pristine Si₀.₅Ge₀.₅(100) in the p(2×2) asymmetric-dimer configuration, recoil ejection of Si from the surface, kick along the outward normal to the Si atom, which has 3 Si-Ge bonds to the surface and lies 0.88 Å below the highest atom, 1.22 nm² cell at 0 K, one trajectory after a recoil of 6.391 eV | r2SCAN molecular dynamics | atomic-sphere magnetic moment of the Si at t = 85.05 fs 0.52 μB | atomic-sphere magnetic moment of the Si at t = 112.87 fs 0.55 μB | atomic-sphere magnetic moment of the Si at t = 148.64 fs 0.56 μB